Computed values

Task: estimate the DFT-r2SCAN result for thorium nickel telluride (Th2Ni2Te) (C2/m).
Answer: ε′(633 nm) 8.9 and imaginary permittivity ε″ at 633 nm 13

Task: estimate the r²SCAN+U result for cesium lanthanum neptunium oxide (Cs4LaNp3O12) (I4/mmm).
Answer: Np 6d orbital occupancy per atom 1.7, DOS-weighted average of E − E_VBM over occupied Np 6d states -3.35 eV, Np 5f orbital occupancy per atom 3.6, DOS-weighted average of E − E_VBM over occupied Np 5f states -1.65 eV, O 2p orbital occupancy per atom 4.7 and DOS-weighted average of E − E_VBM over occupied O 2p states -2.24 eV

Task: estimate the r²SCAN+rVV10 result for Sr2InPbP (P21/m).
Answer: In 5s orbital occupancy per atom 1.2, In 5s-band center vs. EF (occupied states) -6.26 eV, In 5p orbital occupancy per atom 2.1, Pb 6s orbital occupancy per atom 1.6, Pb 6s-band center vs. EF (occupied states) -8.67 eV and Pb 6p orbital occupancy per atom 3.4

Q: What does DFT-r2SCAN give for antifluorite Ir2P?
A: The reflectivity (450 nm) is 44 %, the reflectivity (550 nm) is 33 %, the reflectivity (633 nm) is 32 % and the reflectivity (650 nm) is 38 %.

Task: estimate the r²SCAN+rVV10 shifted to the HSE06 gap result for rubidium beryllium indium chloride (RbBeInCl4) (P21/m).
Answer: E_onset (direct absorption, α = 1/μm) 4.90 eV, calculated absorption edge offset above Eg 0.21 eV, E_onset (direct absorption, α = 10/μm) 4.99 eV, optical absorption coefficient for vertical transitions at a wavelength of 589 nm 0.00 per μm and ideal solar cell efficiency η (thickness L = 0.5 μm, direct absorption) 0.0 %

Q: What does r²SCAN+rVV10 give for Pt2IrTe6 (C2/m)?
A: The density of electronic states at εF is 0.33 per eV per atom.

Q: What does DFT-r2SCAN give for strontium iridium niobium oxide (Sr2IrNbO6) (P21/m)?
A: The DOS effective mass md* of the conduction band is 1.7 m₀, the CB effective density of states at 300 K is 5.6e+19 cm⁻³, the gap to the next-higher conduction band is 0.07 eV, the effective mass of holes is 2.0 m₀, the hole DOS mass mdh is 9.1 m₀ and the effective valence band density of states (300 K) is 6.9e+20 cm⁻³.

Task: estimate the DFT-r2SCAN result for intermetallic Rh2CdGa (P4/mmm).
Answer: imaginary part of the interband dielectric function at 3 eV 11 and imaginary part of the interband dielectric function at 5 eV 5.8